Crystal; Space group; System; measured; Functional; Remark; Computed energy band gap [eV]
trigonal BiK₂F₆; P-3m1; -; -; DFT-HSE06; -; 0.00
δ-tungsten mononitride; P-6m2; -; -; DFT-HSE06; -; 0.00
rhombohedral HgPtF₆; R-3; -; -; evGW0@r²SCAN; -; 4.74
tetragonal Sc₂Se; P4/nmm; constrained to the Sc₂S lattice; -; DFT-PBEsol; -; 0.00
tetragonal GaScN₂; P4/nmm; constrained to the ScAlN₂ lattice; -; rSCAN; -; 0.73
monoclinic SnHgNa₂SSe₃; Cm; -; -; HISS+SOC; -; 2.05
tetragonal Cd₂SSe; I4₁/amd; biaxial ε∥ = -0.75%, (001) plane; -; DFT-PBEsol; -; 0.00
trigonal ZnHgS₂; P3m1; -; -; LC-ωPBE; -; 6.14
hexagonal Ag₆Mg₄SrBa; P6/mmm; biaxial ε∥ = +4.5%, (10-10) plane; -; OFR2; -; 0.00
cubic vanadium metal (V); Im-3m; -; band gap = 0 eV (a metal, no gap); rev-vdW-DF2; -; 0.00
HfV2SSe5; P3m1; -; -; HSE06+D3(BJ); doubtful; 0.22
monoclinic Pt₂TeSSe₂; C2/m; -; -; HSE06+D3(BJ); doubtful: it relaxed to a cell whose proportions differ from the given one's by over 8%; 0.00